Calculated properties

| Compound | Space group | Functional | Formation enthalpy [eV atom⁻¹] |
|---|---|---|---|
| Cs2K2TeO5 | P4_2/mnm | DFT-r2SCAN | -1.61 |
| Bi2HgF12 (bismuth mercury fluoride) | P-1 | r²SCAN+rVV10 | -1.94 |
| Rb4UNp3S8 (rubidium uranium neptunium sulfide) | R-3m | r²SCAN+rVV10 | -1.89 |
| AlNbCl8 | Cmcm | r²SCAN+rVV10 | -1.67 |
| CoFe(PO4)F | Cc | r²SCAN+U | -2.18 |
| ZrNi2 | Cmcm | DFT-r2SCAN | -0.43 |
| K3NdDy2Se6 | C2/m | r²SCAN+rVV10 | -2.05 |
| Ti2RuGe2 (titanium ruthenium germanide) | P4/mbm | DFT-r2SCAN | -0.62 |
| Ag4In5Ga2 intermetallic | P-1 | DFT-r2SCAN | 0.02 |
| moctezumite (PbUTe2O8) | - | r²SCAN+rVV10 | -1.94 |
| SrCa2Pd intermetallic | Cmcm | DFT-r2SCAN | -0.39 |
| Pd2Pt intermetallic | P-3m1 | DFT-r2SCAN | -0.02 |